Task: estimate the r2SCAN+rVV10 result for an isolated slab with 5 metal-atom layers built from bulk P21/c ZrO2 in the (-111) orientation (with 2 H2O taken up on each face per 44 Å² cell) (remark: not checked against measurements).
Answer: mean bond length in cation layer 1 (counted from the surface, mean of both faces) 2.146 Å, mean bond length in cation layer 2 (counted from the surface, mean of both faces) 2.142 Å and mean bond length in cation layer 3 (counted from the surface, mean of both faces) 2.141 Å

Task: estimate the r2SCAN+rVV10 result for a free-standing (110) film of 6 cation layers cut from tetragonal (P42/nmc) Hf0.5Zr0.5O2 (indexed on a 3.6 × 3.6 × 5.2 Å cell, Hf and Zr in alternate planes, 1×2 cell, bare, held to its symmetry) (remark: not checked against measurements; keeps its phase only while its symmetry is held).
Answer: mean bond length in cation layer 1 (counted from the surface, mean of both faces) 2.079 Å, mean bond length in cation layer 2 (counted from the surface, mean of both faces) 2.133 Å and mean bond length in cation layer 3 (counted from the surface, mean of both faces) 2.151 Å

Q: What does r2SCAN+rVV10 give for a freestanding anatase-phase (I41/amd) TiO2 nanosheet with (110) faces and 6 cation layers (bare) (remark: not checked against measurements)?
A: The mean bond length in cation layer 1 (counted from the surface, mean of both faces) is 1.810 Å, the mean bond length in cation layer 2 (counted from the surface, mean of both faces) is 1.952 Å and the mean bond length in cation layer 3 (counted from the surface, mean of both faces) is 1.933 Å.

Q: What does r2SCAN+rVV10 give for a free-standing (001) film of 6 cation layers cut from β (C2/m) Ga2O3 (indexed on a 12.2 × 3.0 × 5.8 Å cell, 2×1 cell, with 1 × (3 O replaced by 2 N) on each face per 37 Å² cell) (remark: not checked against measurements)?
A: The mean bond length in cation layer 1 (counted from the surface, mean of both faces) is 1.890 Å, the mean bond length in cation layer 2 (counted from the surface, mean of both faces) is 1.933 Å and the mean bond length in cation layer 3 (counted from the surface, mean of both faces) is 1.933 Å.

Q: What does r2SCAN+rVV10 give for a free-standing (100) film of 8 cation layers cut from tetragonal (P42/nmc) HfO2 (indexed on a 3.6 × 3.6 × 5.2 Å cell, at +3% biaxial strain, bare) (remark: not checked against measurements; the film left that phase as it relaxed, and what it became depends on the search)?
A: The mean bond length in cation layer 1 (counted from the surface, mean of both faces) is 2.110 Å, the mean bond length in cation layer 2 (counted from the surface, mean of both faces) is 2.128 Å, the mean bond length in cation layer 3 (counted from the surface, mean of both faces) is 2.103 Å and the mean bond length in cation layer 4 (counted from the surface, mean of both faces) is 2.112 Å.

Task: estimate the r2SCAN+rVV10 result for an unsupported ultrathin film of rutile-phase GeO2 (P42/mnm) consisting of 3 cation planes parallel to (101) (bare) (remark: not checked against measurements; it may have no barrier to the lower form; only metastable).
Answer: mean bond length in cation layer 1 (counted from the surface, mean of both faces) 1.797 Å and mean bond length in cation layer 2 (counted from the surface, mean of both faces) 1.876 Å